Calculated properties

zirconium carbide ZrC (Fm-3m), C-site Rh
functional: RPBE on r²SCAN geometries
remark: not checked against measurements
dissolution energy of Rh with bulk Rh and diamond as reference states: 4.20 eV

Sc-Al compound ScAl (Pm-3m), He bound to the Sc vacancy, He next to 8 Al and 6 Sc, including the vacancy's formation, He taken from He gas, removed Sc referred to the pure element
functional: PBEsol on rescaled r²SCAN geometries
remark: not checked against measurements
solution energy without ZPE correction: 2.37 eV
ZPE-corrected solution energy (ZPE from r2SCAN): 2.44 eV

Ir-Al compound IrAl (Pm-3m), I bound to the Al vacancy, I next to 8 Ir and 6 Al, including the vacancy's formation, I taken from I2 gas, removed Al referred to the pure element
functional: PBEsol on rescaled r²SCAN geometries
remark: not checked against measurements; the real crystal is probably full of vacancies, unlike this ideal one
solution energy without ZPE correction: 7.24 eV
ZPE-corrected solution energy (ZPE from r2SCAN): 7.26 eV

additional tin atom in the amorphous Si2N2O matrix, charge +1, Fermi level at mid-gap, mean over cells' lowest sites
functional: PBEsol on r²SCAN geometries
remark: not checked against measurements; a learned potential made the glass; the guest binds to a flaw of the glass in some cells; this method may prefer other sites
insertion energy relative to bulk Sn: 2.49 eV
formation energy with μ_Sn set to the energy of an isolated Sn atom: -1.08 eV

Sc2O3 (amorphous), one Kr atom, at one cell's lowest site, centred 0.8 Å from the nearest atom of the undisturbed glass, closest contact Kr to O 2.69 Å
functional: r²SCAN on r²SCAN+rVV10 geometries
remark: not checked against measurements; a learned potential made the glass; bonds of the glass change
solution energy (relative to the free gas, negative if bound): 3.24 eV

hafnium boride HfB2 (P6/mmm), Hf-site Mo, rich limits set by the pure elements or spontaneous vacancies, ignoring other compounds
functional: RPBE on r²SCAN geometries
remark: not checked against measurements; may not be converged with the cell's size
dissolution energy of Mo from bulk Mo (Hf-rich): 2.30 eV
dissolution energy of Mo from bulk Mo (B-rich): -0.64 eV

NbC (Fm-3m), Au on C's site, rich limits set by the pure elements or spontaneous vacancies, ignoring other compounds
functional: DFT-r2SCAN
remark: not checked against measurements
dissolution energy of Au from bulk Au (Nb-rich): 4.26 eV
dissolution energy of Au from bulk Au (C-rich): 4.32 eV

an extra Ge atom in silicon-rich hydrogenated amorphous silicon nitride (SiN:H) with 13% H, charge 0, mean over cells' lowest sites
functional: HSE06 on r²SCAN geometries
remark: not checked against measurements; the glass is a bond-switching model
formation energy with μ_Ge set to the energy of an isolated Ge atom: -2.63 eV

vanadium nitride V2N (P-31m), N-site Os, the lowest of the inequivalent sites, rich limits set by the pure elements or spontaneous vacancies, ignoring other compounds
functional: PBEsol on r²SCAN geometries
remark: not checked against measurements
dissolution energy of Os from bulk Os (V-rich): 4.16 eV
dissolution energy of Os from bulk Os (N-rich): 7.53 eV

titanium carbide TiC (Fm-3m), I at an interstitial site, most stable site, I takes a site of C and pushes that atom out, I next to 6 Ti and 13 C, host C displaced off the lattice sites, I taken from I2 gas
functional: PBEsol on rescaled r²SCAN geometries
remark: not checked against measurements; the small cell strains the interstitial, raising its energy
solution energy without ZPE correction: 8.98 eV
ZPE-corrected solution energy (ZPE from r2SCAN): 9.02 eV

additional rhodium atom in the amorphous Al2SiO5 matrix, charge 0, mean over cells' lowest sites
functional: DFT-r2SCAN
remark: not checked against measurements; a learned potential made the glass
insertion energy relative to bulk Rh: 2.94 eV
formation energy with μ_Rh set to the energy of an isolated Rh atom: -2.47 eV

hafnium carbide HfC (Fm-3m), Hf-site Au, rich limits set by the pure elements or spontaneous vacancies, ignoring other compounds
functional: optB86b-vdW on r²SCAN geometries
remark: not checked against measurements
dissolution energy of Au from bulk Au (Hf-rich): 6.45 eV
dissolution energy of Au from bulk Au (C-rich): 5.04 eV

molybdenum carbide Mo2C (Pbcn), Be at an interstitial site
functional: PBEsol on r²SCAN geometries
remark: not checked against measurements
heat of solution of Be from bulk beryllium: 1.72 eV

Au (Fm-3m), interstitial C, most stable site, C next to 4 Au, C taken from diamond
functional: PBEsol on rescaled r²SCAN geometries
remark: the same calculation in r2SCAN missed its lab check on heats of solution
solution energy without ZPE correction: 4.12 eV

additional magnesium atom in the amorphous La2O3 matrix, charge +2, Fermi level at mid-gap, mean over cells' lowest sites
functional: PBEsol on r²SCAN geometries
remark: not checked against measurements; a learned potential made the glass; the glass settled further in some cells; this method may prefer other sites
insertion energy relative to bulk Mg: -3.44 eV
formation energy with μ_Mg set to the energy of an isolated Mg atom: -5.15 eV

Pt-Al compound PtAl2 (Fm-3m), Al-site Ga, rich limits set by the pure elements or spontaneous vacancies, ignoring other compounds
functional: DFT-r2SCAN
remark: not checked against measurements
dissolution energy of Ga from bulk Ga (Pt-rich): -0.98 eV
dissolution energy of Ga from bulk Ga (Al-rich): 0.47 eV